Crystal & Space group & Functional & Result \\
\hline
BaCs₆I₈ & R3̄ & r²SCAN+rVV10 & Vzz(Cs) 2.20 ×10²¹ V/m²; Cs-site field-gradient asymmetry parameter 0.95; magnitude of the Cs quadrupole coupling constant 0.183 MHz; highest zero-field quadrupole resonance frequency of the Cs nuclei 0.035 MHz; Vzz(Ba) 0.60 ×10²¹ V/m²; Ba-site field-gradient asymmetry parameter 0.00 \\
NaFr₂Sb & P6₃/mmc & r²SCAN+rVV10 & Vzz(Fr) -2.16 ×10²¹ V/m²; Fr-site field-gradient asymmetry parameter 0.00; Vzz(Na) 1.72 ×10²¹ V/m²; Na-site field-gradient asymmetry parameter 0.00; magnitude of the Na quadrupole coupling constant 4.32 MHz; highest zero-field quadrupole resonance frequency of the Na nuclei 2.16 MHz \\
SnPd₃Ca₂Ge₄ & P4̄m2 & r2SCAN meta-GGA & Vzz(Ca) 1.83 ×10²¹ V/m²; Ca-site field-gradient asymmetry parameter 0.15; magnitude of the Ca quadrupole coupling constant 1.81 MHz; highest zero-field quadrupole resonance frequency of the Ca nuclei 0.386 MHz; Vzz(Sn) -6.61 ×10²¹ V/m²; Sn-site field-gradient asymmetry parameter 0.00 \\
CuRhLaP₂ & I4̄m2 & r2SCAN meta-GGA & Vzz(Cu) 1.29 ×10²¹ V/m²; Cu-site field-gradient asymmetry parameter 0.00; magnitude of the Cu quadrupole coupling constant 6.87 MHz; highest zero-field quadrupole resonance frequency of the Cu nuclei 3.44 MHz; Vzz(P) 7.56 ×10²¹ V/m²; P-site field-gradient asymmetry parameter 0.02 \\